DFT results

At the hybrid DFT (HSE06) level, manganese on the gallium site in GaAs (gallium arsenide) (charge 0, spin 2, about C3v symmetry, nucleus: As with 3 Ga at 2.43 to 2.44 Å and 1 Mn at 2.52 Å, 2.52 Å from the atom with the most spin) shows a C_Q(⁷⁵As) of -28.6 MHz, a nuclear quadrupole coupling asymmetry η of 0.00, a site spin magnetisation (Voronoi-cell integration) of -0.123 electrons, a net s-electron spin within the atom's projector augmented-wave sphere of -0.002 electrons, a local p-channel spin population (PAW-sphere projection) of -0.091 electrons and a d-projected spin magnetization within the atom's PAW sphere of 0.004 electrons.